DFT results

r2SCAN+rVV10 predicts that RaPrCuS3 (Cmcm, orthorhombic) has an average net Bader charge per Ra atom of 1.52 e, an average net Bader charge per Pr atom of 1.93 e, an average net Bader charge per Cu atom of 0.40 e and an average net Bader charge per S atom of -1.28 e. r2SCAN predicts that TiNi4Zn5 (P4/mmm, tetragonal) has an average net Bader charge per Ti atom of 0.97 e, an average net Bader charge per Ni atom of -0.25 e and an average net Bader charge per Zn atom of 0.00 e. r2SCAN predicts that SrZrCu4Al2 (P-6m2) has an average net Bader charge per Sr atom of 1.30 e, an average net Bader charge per Zr atom of 1.48 e, an average net Bader charge per Cu atom of -1.21 e and an average net Bader charge per Al atom of 1.02 e. r2SCAN gives LaMnAgSi2 (I-4m2, tetragonal) an average net Bader charge per La atom of 1.51 e, an average net Bader charge per Mn atom of 0.52 e, an average net Bader charge per Ag atom of -0.54 e and an average net Bader charge per Si atom of -0.75 e. r2SCAN gives Ca3Hf2TiAs6 (C2/m, monoclinic) an average net Bader charge per Ca atom of 1.41 e, an average net Bader charge per Hf atom of 1.88 e, an average net Bader charge per Ti atom of 1.60 e and an average net Bader charge per As atom of -1.60 e. r2SCAN+rVV10 gives AgUI6 (P-31m, trigonal) an average net Bader charge per Ag atom of 0.35 e, an average net Bader charge per U atom of 1.96 e and an average net Bader charge per I atom of -0.38 e. r2SCAN predicts that SrZr2N3 (Immm, orthorhombic) has an average net Bader charge per Sr atom of 1.42 e, an average net Bader charge per Zr atom of 2.09 e and an average net Bader charge per N atom of -1.87 e. r2SCAN predicts that Sr5Zn2Bi (I4/mcm) has an average net Bader charge per Sr atom of 1.17 e, an average net Bader charge per Zn atom of -1.72 e and an average net Bader charge per Bi atom of -2.31 e.